Al₂BN₃ (P3m1), at 4 GPa
functional: PET-OMat-S (machine-learned potential)
average volume per atom: 9 Å3/atom